DFT results

Calculations on Rb2Tl2CdBr6 (space group #12) with r²SCAN+rVV10 shifted to the HSE06 gap yield a principal refractive index at 589 nm (8° from a) of 1.94, a n (λ = 589 nm, E nearly ⊥ ab) of 1.96 and a refractive index for 589 nm light polarised parallel to the b-axis of 1.97. With DFT (r2SCAN), we obtain for PbC4O4 (space group I41/amd) a density of states effective mass for electrons of 2.7 mₑ, an electron effective density of states (Nc) at room temperature of 1.1e+20 per cm³, a gap to the next-higher conduction band of 0.00 eV, a hole effective mass m_h* of 1.2 mₑ, a m_dh* of 2.9 mₑ and an effective valence band density of states (300 K) of 1.3e+20 per cm³.